Simulation summary

HSE06 run on rosiaite-type MnSb2O6, neutral Mn self-interstitial (Mn_i), pure-element reservoirs, 27-atom supercell (remark: doubtful: it includes the strain energy of another functional's geometry) finished: defect formation enthalpy ΔHf = 1.1 eV
PBEsol run on MoNi2Si3 in Pmc2_1, no. 26, neutral vacancy on the Ni sublattice (V_Ni) (next to 3 Mo, 2 Ni and 5 Si), pure-element reservoirs, 24-atom supercell finished: defect formation enthalpy ΔHf = 2.1 eV
r2SCAN run on CaCuIn(10-10) in P-62m, no. 189, film thickness 6.4 Å finished: surface energy per unit area = 0.9 J/m^2
r2SCAN run on Mg2PtPd3(100) in Cmmm, no. 65, film thickness 8.0 Å finished: calculated bandgap energy = 0.0 eV
r2SCAN run on PbSnO3(100) in C2/m, no. 12, film thickness 18.8 Å finished: avg. NN distance rNN = 2.105 Å, geometric slab thickness excluding atomic radii = 17.11 Å, min. internuclear distance = 2.000 Å
HSE06 run on ordered Cs0.4Na0.4Li0.2Br in C2/m, no. 12 finished: calculated bandgap energy = 5.1 eV
PET-OMAD-S (machine-learned potential) run on TiSn2PtSe8 in P1, neutral Se interstitial, 24-atom cell, from the pure elements (remark: doubtful: it includes the strain energy of another functional's geometry) finished: defect formation enthalpy ΔHf = 0.3 eV
PET-OMat-S (machine-learned potential) run on PdAu2Sn2 in C2/c, no. 15 (remark: without LO-TO splitting) finished: top zone-centre optical mode = 145 cm^-1
rMS-RPBEl run on Ta2Se in P4/nmm, no. 129, Ru at the Ta position (Ru_Ta) (13-fold site), 1 out of 16 finished: electronic density of states near the Fermi level (within about 0.4 eV) = 0.548 states/eV per atom
SevenNet-0 (machine-learned potential) run on Hf2V3Co in R-3m, neutral Hf vacancy, 24-atom cell, from the pure elements finished: defect formation enthalpy ΔHf = 3.1 eV
MS-B86bl run on RhAl6Ge2 in P-62m, (10-10) surface, 11.6 Å film finished: E_vac − EF = 3.7 eV
PBEsol run on Y2CF2(11-20) in P-3m1, no. 164, film thickness 7.3 Å finished: IP = 3.0 eV
DD-r2SCANH run on BaAgSF in P4/nmm, As substituting for S, 1 in 8 finished: calculated largest spacing between adjacent energy levels near the Fermi level = 1.924 eV, calculated gap between the highest occupied and lowest unoccupied levels = 0.000 eV, largest single-site spin moment (m_max) = 0.336 μ_B
r2SCAN run on Ta3Mo8 in C2/m, no. 12, W at the Ta position (W_Ta) (site 2 of 2), 1 out of 9 finished: a = 13.14 Å, b = 4.500 Å, unit-cell parameter c = 6.946 Å, doped-site bond distance d_avg, averaged over the 8 nearest neighbours = 2.756 Å, atomic volume change ΔΩ/Ω0 = -0.325 %
MACE-MPA-0 (machine-learned potential) run on Ga2SnBi2 in I4/mmm, no. 139, Pb at the Sn position (Pb_Sn), 1 out of 5 finished: substitution energy = -0.2 eV
r2SCAN+rVV10 run on YIn3N4 in Pm-3m, no. 221, C at the N position (C_N) (next to 6 In), C doping level: 25% finished: electronic density of states near the Fermi level (within about 0.4 eV) = 0.361 states/eV per atom
PBEsol run on ordered ZnS0.8Te0.2(100) in I-4, no. 82, film thickness 8.7 Å finished: surface energy per unit area = 0.9 J/m^2
SevenNet-l3i5 (machine-learned potential) run on MgYPt2(110) in Fm-3m, no. 225, film thickness 9.4 Å finished: surface energy per unit area = 0.8 J/m^2
HSE06 run on CoPdAs6 in C2/m, no. 12 finished: electronic density of states near the Fermi level (within about 0.4 eV) = 0.324 states/eV per atom
HISS run on Mn3GaVSe8 in R3m, no. 160, neutral Ga-on-Mn antisite defect (Ga_Mn), 26-atom supercell finished: net spin magnetisation per cell = 22 μ_B, largest single-site spin moment (m_max) = 4.211 μ_B
r2SCAN+D3(BJ) run on CaFAt in P4/nmm finished: enthalpy of formation = -3.1 eV atom⁻¹
PBEsol run on Sr2Ir in Fm-3m, no. 225 finished: electronic density of states near the Fermi level (within about 0.2 eV) = 0.876 states/eV per atom, mean magnitude of the group velocity on the Fermi surface = 3.621 10⁵ m/s
HSE12s run on Y8GaP3Se4 in R-3m, neutral P vacancy, 32-atom cell finished: electronic density of states near the Fermi level (within about 0.4 eV) = 0.297 states/eV per atom
SG4 run on Cd2HgSe2Te(010) in Cm, no. 8, film thickness 4.4 Å finished: IP = 5.4 eV
r2SCAN run on ordered Cs0.4Li0.6I in C2/m, no. 12 finished: enthalpy of formation = -1.7 eV atom⁻¹
rev-vdW-DF2 run on Zr2Sn3MoSe12 in P312 finished: mean atomic volume = 25 Å^3/atom
r2SCAN+SOC run on hexagonal TaSi2 finished: electronic density of states near the Fermi level (within about 0.4 eV) = 0.285 states/eV per atom
r2SCAN run on Ti2TaGe6 in C222 finished: a = 4.931 Å, b = 8.519 Å, unit-cell parameter c = 6.780 Å, ρ = 8.308 g cm⁻³, avg. NN distance rNN = 2.658 Å, average bond length from Ge to its 10 closest atoms = 2.773 Å
SOGGA run on Na5AuBr2Cl2 in C2/m finished: mean atomic volume = 24 Å^3/atom
r2SCAN+D3(BJ) run on pseudobrookite Sc2TiO5 finished: mean atomic volume = 12 Å^3/atom
MACE-MPA-0+D3(BJ) (machine-learned potential) run on Zr5S2Se8 in P-1, Bi substituting for S, 1 in 4 finished: substitution energy = 2.3 eV
HSEsol run on AgInS2 in Pna21, (100) surface, 3.5 Å film finished: EA = 3.4 eV